First-principles data

Calculations on Ca1 Eu1 P2 [P-62m] with r2SCAN+rVV10 yield a modulus of elasticity in shear of 32 GPa and a Young's modulus E of 81 GPa.

Calculations on Na2Ag2F9 [C2/m] with r2SCAN (remark: the magnetic order is undecided) yield a largest site-resolved magnetic moment of 0.71 μ_B, a net magnetization of 0.00 T and an energetic preference for ferromagnetism over the lowest-lying alternative ordering of -1 meV per magnetic atom.

Calculations on KAgPO4 [Pccm] with r2SCAN yield a magnetization M of 0.00 μ_B/atom.

Calculations on P2 Se6 Sn1 [R3] with rev-vdW-DF2 yield a volume per atom of 25.8 Å^3/atom.

With PBE, we obtain for Nb2 Pt1 V1 [Ama2] an E_f of -0.39 eV per atom.

Calculations on SrSiTeO6 [P312] with HSE06 yield an E_f of -2.17 eV per atom.

Calculations on Mg2PtSi [P63/mmc] with PBE yield an E_f of -0.61 eV per atom.

With r2SCAN+U, we obtain for Fe1 O7 Ti2 V1 [P21/c] an E_f of -2.75 eV per atom.

Calculations on CaB4O7 [C2] with r2SCAN yield a magnetization M of 0.00 μ_B/atom.

Calculations on Cu1 Li3 Se4 Si1 [P-43m] with HSE06 yield a volume per atom of 19.9 Å^3/atom.

Calculations on Cs3 Cu1 O3 [P-1] with r2SCAN yield a mass density of 5.31 g/cm^3, an energy above the lowest-energy combination of other phases of 10 meV per atom and an E_coh per atom of 3.22 eV per atom.

Calculations on Ba2 In1 Li1 S4 [Ama2] with r2SCAN+rVV10 yield an E_f of -1.73 eV per atom.

With r2SCAN+U, we obtain for CrTaO4 [Cmmm] an E_f of -2.85 eV per atom.

Calculations on Ca1 O2 Sr1 [I41/amd] with r2SCAN+rVV10 yield a volume per atom of 15.3 Å^3/atom.

Calculations on B2 Co3 Sc1 [P6/mmm] with PBE yield a compression modulus of 224 GPa.

With r2SCAN+rVV10, we obtain for Sb2 Sn2 Te5 [P-3m1] a magnetization M of 0.00 μ_B/atom.

Calculations on KNaSO4 [P-3m1] with HSE06 yield a theoretical smallest direct gap of 7.07 eV, a mass density of 2.63 g/cm^3 and an energy above the lowest-energy combination of other phases of 35 meV per atom.

Calculations on Ba1 Ga1 Pt1 [P213] with r2SCAN yield a magnetization M of 0.00 μ_B/atom.

Calculations on Be6 C1 N3 [R-3] with r2SCAN yield a magnetization M of 0.00 μ_B/atom.

Calculations on Cl4 Co1 Li2 [Cmmm] with PBE yield a volume per atom of 19.5 Å^3/atom.

With r2SCAN+rVV10, we obtain for Ag1 Cd1 Se2 Tl1 [P3m1] a magnetization M of 0.00 μ_B/atom.

With r2SCAN, we obtain for Cu2 I3 Rb1 [Cmcm] a theoretical bandgap of 2.62 eV.

With r2SCAN, we obtain for Al1 Pt2 Zn1 [I4/mmm] a volume per atom of 14.2 Å^3/atom.

Calculations on Pd2 S6 Te1 [P-1] with HSE06+D3 yield a theoretical bandgap of 0.74 eV.